Simulation summary

With DFT-PBEsol, we obtain for perovskite KTaO3 with 6 Nb for Ta in 8 formula units (one quasi-random cell, stress-free, space group Cm, pseudocubic axes a ≤ b ≤ c) (remark: not checked against measurements; one mode may be slightly unstable; includes local shifts around the defects) a mean polar displacement of Ta along a of 0.064 Å, a mean polar displacement of Ta along b of 0.064 Å and a mean polar displacement of Ta along c of 0.051 Å. With r2SCAN+rVV10, we obtain for perovskite KTaO3 with 4 Na for K in 8 formula units (one quasi-random cell, stress-free, space group Pmm2, pseudocubic axes a ≤ b ≤ c) (remark: not checked against measurements; functionals give different space groups; includes local shifts around the defects) a mean polar displacement of Ta along a of 0.000 Å, a mean polar displacement of Ta along b of 0.000 Å and a mean polar displacement of Ta along c of 0.003 Å.